Simulation summary

formula  symmetry  system  functional  remark  result
Sc-Zr compound Sc3Zr  #187  (11-20) surface plane, 8.1-Å-thick slab  r2SCAN  -  density of states within about 0.2 eV of the Fermi level 1.649 states/eV per atom
RhGaSb (rhodium gallium antimonide)  #216  (110) surface plane, 10.8-Å-thick slab  r²SCAN+rVV10  -  density of states within about 0.2 eV of the Fermi level 0.464 states/eV per atom
Pb6S5 (lead sulfide)  #12  (110) surface plane, 5.9-Å-thick slab  N12  doubtful: the average over energy may be far from the value at the Fermi level itself, and can even change the other way  density of states within about 0.2 eV of the Fermi level 0.353 states/eV per atom
Ti-Ta-W compound TiTaW  #156  -  r2SCAN  -  density of states within about 0.2 eV of the Fermi level 1.006 states/eV per atom; mean Fermi velocity 3.485 10⁵ m/s
Y-Rh-Zn compound YRhZn  #189  -  MS-PBEl  -  density of states within about 0.2 eV of the Fermi level 0.506 states/eV per atom
VMo4Ir5  P4/mmm  (101) surface, 10.8 Å film  HSE06  -  density of states within about 0.2 eV of the Fermi level 0.612 states/eV per atom
Ag3O4  P21/c  (010) surface, 4.6 Å film  r2SCAN  -  density of states within about 0.2 eV of the Fermi level 0.730 states/eV per atom
V4W3  I4/mmm  (101) surface, 9.1 Å film  r2SCAN  -  density of states within about 0.2 eV of the Fermi level 0.983 states/eV per atom